DFT results

Task: estimate the PET-OMat-S (machine-learned potential) result for monoclinic TaNi3Si2 (C2/m).
Answer: heat of formation -0.50 eV/atom